dimanganese nitride (Pbcn), FM state by optPBE-vdW => enthalpy of formation -0.4 eV atom⁻¹
ZrCo<sub>6</sub>Pt<sub>4</sub>Si<sub>2</sub> (P-6m2) by PET-OMat-S (machine-learned potential) => average volume per atom 14 Å3/atom
Y<sub>3</sub>Sb<sub>2</sub>Te (P-3m1) by r²SCAN => elastic constant C<sub>33</sub> 97.02 GPa, elastic constant C<sub>44</sub> 53.04 GPa, polycrystalline Poisson's ratio ν (Hill average) 0.243, polycrystalline longitudinal sound velocity 4.406 km s⁻¹, transverse elastic wave velocity in the polycrystal 2.567 km s⁻¹, θ<sub>D</sub> from elastic constants 273.4 K
Cd<sub>4</sub>Se<sub>2</sub>STe (P1), ordered, space group P1, 80% unlike pairs by PET-OMat-S (machine-learned potential) => enthalpy of formation -0.6 eV atom⁻¹
C<sub>2</sub>H<sub>12</sub>Ga<sub>2</sub>N<sub>2</sub> (P2<sub>1</sub>/c) by r²SCAN+D3(BJ) => computed energy gap 5.2 eV
Ga<sub>2</sub>Si<sub>2</sub>O<sub>7</sub> (C2/m), -2.4% strain applied along the [001] axis by GLLB-SC (remark: doubtful: the differences between the cells may be largely numerical noise or rounding) => harmonic average of the effective mass of holes over crystal directions 1.581 m₀
Ba2Cu2MnO2Se2 (I4/mmm) by AM05 => density of electronic states g(E) within roughly 0.2 eV on either side of the Fermi level 0.355 states/eV per atom, spin polarisation in the vicinity of the Fermi level -81.89 %, max. atomic spin moment m<sub>s</sub> 3.392 μ_B
C<sub>26</sub>H<sub>26</sub>S<sub>2</sub> (P-1) by rVV10 => computed minimum direct band gap 2.289 eV
Ti<sub>2</sub>RuGe<sub>2</sub> (P4/mbm) by PBEsol (remark: without LO-TO splitting) => ω<sub>max</sub>(Γ) 319 cm-1
Ge<sub>5</sub>Si<sub>4</sub>C (Imm2), +1% (001) biaxial strain by SevenNet-l3i5 (machine-learned potential) => average volume per atom 20 Å3/atom
LaAlS3 (R-3c), +1.5% uniaxial strain along [1-100] by HSE06 => a-axis lattice constant 6.807 angstrom, c lattice constant 15.45 angstrom, crystal density 4.263 g/cc, mean nearest-neighbor separation 2.474 angstrom, shortest S nearest-neighbour distance 2.371 angstrom, longest S–neighbour distance in the first coordination sphere 2.426 angstrom
Cd<sub>3</sub>Zn<sub>5</sub>S<sub>6</sub>Te<sub>2</sub> (P3m1) by Stillinger-Weber (force field) => B<sub>0</sub> 86 GPa
Sc<sub>6</sub>WO<sub>12</sub> (R-3), -1.2% (0001) biaxial strain by r²SCAN (remark: doubtful) => conduction-band effective mass 4.19 m₀
MgHg<sub>5</sub>S<sub>2</sub>Te<sub>4</sub> (P3m1), -1.2% (0001) biaxial strain by LDA => computed energy gap 0.0 eV
C<sub>10</sub>H<sub>15</sub>N<sub>3</sub>S<sub>8</sub> (P1) by r²SCAN+D3(BJ) (remark: doubtful) => harmonic average of the effective mass of holes over crystal directions 7.295 m₀
Sc<sub>2</sub>CrNi<sub>9</sub> (P4/mmm) by PBEsol => total magnetic moment per atom 0.1 Bohr magnetons per atom